Simulation summary

r²SCAN gives a (100)-oriented surface of InCrO3 [Pnma] (film thickness 10.7 Å) (remark: not the ground state) an ionisation energy of 5.24 eV.

HSEsol gives the (001) surface of SnF3 [Fm-3m] (13.0 Å film) an ionisation energy of 8.46 eV.

r²SCAN+rVV10 predicts that a Cr(In) (q = 0) center in a sheet of InCrS3 (20-site supercell) (remark: doubtful) has an ionisation energy of 6.50 eV.

HSE12s+SOC predicts that a (11-20)-oriented surface of GaBNP [P3m1] (film thickness 4.8 Å) has an ionisation energy of 5.95 eV.

r²SCAN+rVV10 predicts that a (001)-oriented surface of PbBrI [Pnma] (film thickness 10.6 Å) has an ionisation energy of 6.75 eV.

r²SCAN predicts that a (110)-oriented surface of LiTlSe2 [I-42d] (film thickness 6.3 Å) has an ionisation energy of 5.92 eV.

LDA predicts that a (100)-oriented surface of NaLiTe [Pnma] (film thickness 11.4 Å) has an ionisation energy of 5.56 eV.

r²SCAN predicts that a (11-20)-oriented surface of CdAlAsSe [R3m] (film thickness 4.1 Å) has an ionisation energy of 5.98 eV.

HSE06 gives a (010)-oriented surface of ordered Ga0.4Al0.6As [Cm] (film thickness 6.0 Å) an ionisation energy of 5.68 eV.

LDA predicts that a (100)-oriented surface of YHOSe [P2_1/m] (film thickness 20.6 Å) has an ionisation energy of 5.36 eV.

HSE06+D3(BJ) gives a 2D slab of BaV2F12 [P1] (2-layer) an ionisation energy of 11.57 eV.

PBEsol gives the (11-20) surface of MgPb3S4 [R-3m] (8.1 Å film) an ionisation energy of 4.85 eV.

SCAN gives a (11-20)-oriented surface of ordered Mg0.5Hg0.5Te [P3m1] (film thickness 4.6 Å) an ionisation energy of 5.77 eV.

r²SCAN+SOC gives a (100)-oriented surface of CsCuS [Cmcm] (film thickness 7.9 Å) an ionisation energy of 2.70 eV.

r²SCAN+D3(BJ) gives a 2D slab of InGa5Se5S [Cm] (1 monolayer) (remark: doubtful) an ionisation energy of 6.04 eV.

HSEsol gives a (100)-oriented surface of RbSnCl3 [P2_1/m] (film thickness 11.0 Å) an ionisation energy of 6.58 eV.